Computed values

Formula, Space group, System, Method, Remark, Result, experiment
Sn2BiTaO6, "Pmm2, orthorhombic", -, PBE, -, formation energy -1.67 eV per atom, -
Pt3NiGeSi3, "Pm, monoclinic", under 8 GPa, PBE, -, volume 14.3 Å³ per atom, -
Na2Co2C3O9, "Amm2, orthorhombic", -, r2SCAN, -, net magnetic moment 0.00 μB per atom, -
Mg5ZnO6, "C2/m, monoclinic", -2.4% biaxial strain parallel to (001), PBEsol, -, longest distance from Mg to its first shell of neighbours 2.152 Å; strain normal to the (001) plane 1.756 %, -
VMo2N3, P-6m2, -, r2SCAN, doubtful: it includes the strain energy of another functional's geometry, formation energy -0.75 eV per atom, -
Sr2ZnN2, I4/mmm, "+2% biaxial strain in the (100) plane, other dimensions held", HSE06@PBE, -, theoretical band gap 1.59 eV, -
willemite-II trisilicon tetranitride, "I-43d, cubic", under 2 GPa, vdW-DF-cx, -, theoretical band gap 3.95 eV, Si3N4 (amorphous) at ambient pressure: band gap = 5.0 eV (approximate value)
MoReS4, "P-6m2, hexagonal", -, PW91, "doubtful: the average over energy may be far from the value at the Fermi level itself, and can even change the other way", density of states within about 0.2 eV of the Fermi level 0.621 states/eV per atom, -